Q: What does r²SCAN give for MoSiP in C2/m?
A: The calculated density is 5.71 g/cm^3, the cohesive energy per atom is 4.93 eV/atom and the DOS(E<sub>F</sub>) is 0.119 per eV per atom.

Task: estimate the r²SCAN+rVV10 result for HgK<sub>4</sub>As<sub>2</sub> in R-3m.
Answer: calculated density 3.23 g/cm^3, energy relative to the most stable decomposition products -67 meV/atom and cohesive energy per atom 2.06 eV/atom